DFT results

Compound, Space group, System, Method, Remark, Result
La₃Al₄Ge₂, "C2/m, no. 12", -, HSEsol, -, density of states N(E) averaged over approximately E_F ± 0.4 eV 0.292 states/eV per atom
Sr2YRh4Sb3, P-4m2, "neutral Sb interstitial, 30-atom cell", PBEsol, -, density of states N(E) averaged over approximately E_F ± 0.4 eV 0.600 states/eV per atom
Pt₇Cu, "Fm-3m, no. 225", "point defect Sb_Cu, 1 of 4 replaced", HSE06, doubtful, density of states N(E) averaged over approximately E_F ± 0.4 eV 0.837 states/eV per atom
Sc₂RuCo, "P4/mmm, no. 123", "point defect Pd_Co, 1 of 8 replaced", r2SCAN, -, density of states N(E) averaged over approximately E_F ± 0.4 eV 0.535 states/eV per atom
UNCl (uranium nitride chloride), "P4/nmm, no. 129", "point defect Se_Cl, with 25% selenium", OFR2, -, density of states N(E) averaged over approximately E_F ± 0.4 eV 1.080 states/eV per atom; spin polarisation near the Fermi level 97.79 %; net spin magnetic moment per cell 7 μ_B; largest atomic spin magnetic moment 1.836 μ_B
NbIr, "Pmma, no. 51", "point defect Ti_Ir (site 1 of 2), 1 of 12 replaced", PBEsol, "doubtful: the average over energy may be far from the value at the Fermi level itself, and can even change the other way", density of states N(E) averaged over approximately E_F ± 0.4 eV 0.859 states/eV per atom
Lu6RuO12, R-3, -, AM05, -, density of states N(E) averaged over approximately E_F ± 0.4 eV 0.358 states/eV per atom; spin polarisation near the Fermi level 48.50 %; largest atomic spin magnetic moment 1.327 μ_B
B2 TiRu, -, "point defect Na_Ti, 1 of 16 replaced", GAM, -, density of states N(E) averaged over approximately E_F ± 0.4 eV 0.366 states/eV per atom
Rh₃CoGa₄, "P4/mmm, no. 123", "point defect V_Co (q = 0), calculated in a cell of 32 atoms", r2SCAN, -, density of states N(E) averaged over approximately E_F ± 0.4 eV 0.314 states/eV per atom; spin polarisation near the Fermi level 13.99 %; net spin magnetic moment per cell 2.539 μ_B; largest atomic spin magnetic moment 1.181 μ_B
Np₂Se₅, "P4₂/nmc, no. 137", -, rVV10, -, density of states N(E) averaged over approximately E_F ± 0.4 eV 1.199 states/eV per atom; spin polarisation near the Fermi level 87.69 %
Ca2BiAs, P4/mmm, "Pb substituting for Bi, 1 in 8", OFR2, -, density of states N(E) averaged over approximately E_F ± 0.4 eV 0.409 states/eV per atom
fluorite plutonia, -, "point defect Cl_O, 1 of 16 replaced", HSE06, "doubtful: the cells may be in different spin or electronic states, so their differences needn't come from the stated change", density of states N(E) averaged over approximately E_F ± 0.4 eV 0.349 states/eV per atom